clean (110) surface of tungsten, reaction Hf(OiPr)4 → C12H27HfO4* + H* (by C-H scission; Hf(OiPr)4 = tetraisopropoxohafnium) at a full inhibitor layer of aniline (bound by aniline → C6H6N* + ½ H2; 2.7 per nm²), 10 Pa gas pressure, 1.48 nm² cell
functional: transition-state theory on r2SCAN+rVV10
remark: not checked against measurements; with estimated vibrations
log10 A (s⁻¹), reaction from the adsorbed state, 250 °C: 9.6
log10 of the rate constant from the adsorbed state in s⁻¹ at 250 °C: -1.2

amorphous HfO2 with 6.7 OH/nm², tetrakis(ethylmethylamido)hafnium adsorbed on a full inhibitor layer of ethanol (bound by EtOH + OH* → C2H5O* + H2O; 5.9 per nm²), surface cell area 1.19 nm²
functional: optB88-vdW//r2SCAN+rVV10
remark: not checked against measurements; crowded by its periodic images; one patch of a glass that a learned potential made
energy change on adsorption of the intact molecule (negative if bound): -1.29 eV

amorphous SiO2 with 4.1 OH/nm², reaction [C6H5O3P]H* + MoO2Cl2 → [C6H5O3P]MoO2Cl* + HCl at a full inhibitor layer of phenylphosphonic acid (bound by PhPO3H2 + OH* → PC6H6O3* + H2O; 3.4 per nm²), less one molecule per cell,, surface cell area 1.45 nm²
functional: ωB97M-V//r2SCAN+rVV10
remark: not checked against measurements; a chelated product may be lower; one patch of a glass that a learned potential made; the slab has a lower form
reaction energy from the separated reactants to the adsorbed products: -0.62 eV
reaction energy including product desorption, relative to the separated reactants: -0.36 eV

bare TiN(100), (cyclopentadienyl)tris(dimethylamido)zirconium adsorbed, 1.16 nm² cell
functional: transition-state theory on rev-vdW-DF2//r2SCAN+rVV10
remark: not checked against measurements; crowded by its periodic images
Arrhenius activation energy of molecular desorption at 250 °C: 1.82 eV
base-10 logarithm of the rate constant for desorption of the intact molecule in s⁻¹ at 150 °C: 1.7
base-10 logarithm of the rate constant for desorption of the intact molecule in s⁻¹ at 250 °C: 5.8
base-10 logarithm of the rate constant for desorption of the intact molecule in s⁻¹ at 350 °C: 8.6
base-10 logarithm of the rate constant for desorption of the intact molecule in s⁻¹ at 450 °C: 10.6

clean (110) surface of molybdenum, Mo(CO)6 adsorbed on a full inhibitor layer of acetic acid (bound by AcOH → C2H3O* + O* + ½ H2; 3.9 per nm²), less one molecule per cell,, surface cell area 1.54 nm²
functional: transition-state theory on optB88-vdW//r2SCAN+rVV10
remark: not checked against measurements; with estimated vibrations
Arrhenius activation energy of molecular desorption at 250 °C: 0.77 eV
base-10 logarithm of the rate constant for desorption of the intact molecule in s⁻¹ at 150 °C: 7.2
base-10 logarithm of the rate constant for desorption of the intact molecule in s⁻¹ at 250 °C: 9.0
base-10 logarithm of the rate constant for desorption of the intact molecule in s⁻¹ at 350 °C: 10.2

clean (0001) surface of ruthenium, tetrakis(dimethylamido)hafnium adsorbed on a full inhibitor layer of butyltrihydroxysilane (bound by Si(nBu)(OH)3 → SiC4H11O3* + ½ H2; 5.1 per nm²), less one molecule per cell,, surface cell area 1.57 nm²
functional: rev-vdW-DF2//r2SCAN+rVV10
remark: not checked against measurements; the reference layer relaxed to a lower form
energy change on adsorption of the intact molecule (negative if bound): -0.53 eV

clean (111) surface of copper, reaction Mn(EtCp)2 → Mn(EtCp)* + EtCp* (Mn(EtCp)2 = bis(ethylcyclopentadienyl)manganese), surface cell area 0.88 nm²
functional: rev-vdW-DF2//r2SCAN+rVV10
remark: r2SCAN+rVV10 missed its lab check on barriers; crowded by its periodic images; the gas's spin state is unsure
ΔE‡ relative to the separated reactants: -1.22 eV

amorphous Si2N2O with 1.7 NH2, 3.4 OH and 3.4 NH per nm², reaction O-H* + Ru(EtCp)2 → O-Ru(EtCp)* + EtCpH (Ru(EtCp)2 = bis(ethylcyclopentadienyl)ruthenium) at a full inhibitor layer of (dimethylamino)trimethylsilane (bound by SiMe3(NMe2) + H* → SiC3H9* + C2H7N; 2.5 per nm²), less one molecule per cell,, 1.18 nm² cell, gas at 10 Pa
functional: transition-state theory on ωB97M-V//r2SCAN+rVV10
remark: not checked against measurements; its edge-sharing tetrahedra may be unusually reactive; one patch of a glass that a learned potential made; the slab has a lower form; with estimated vibrations
log10 of the net rate per site in s⁻¹ at 150 °C, for this reaction in the absence of competing ones: -27.4
log10 of the net rate per site in s⁻¹ at 250 °C, for this reaction in the absence of competing ones: -22.5
log10 of the net rate per site in s⁻¹ at 350 °C, for this reaction in the absence of competing ones: -19.1